Computed values

Compound, Symmetry, System, Method, Calculated energy band gap [eV]
Ca1 Ga1 Ge1 H1(112̄0) slab, P3m1, 8.3 Å thick, LAK, 0.82